{"compound": "NbMo₃Cu₂Al₆ intermetallic", "space_group": "P3m1, No. 156", "method": "HSE06", "remark": "doubtful: it includes the strain energy of another functional's geometry", "energy of formation [eV per atom]": -0.3}
{"compound": "As5 Bi1 Sb2 Te6", "space_group": "Pm, No. 6", "method": "revTPSS", "remark": "doubtful: it includes the strain energy of another functional's geometry", "energy of formation [eV per atom]": 0.0}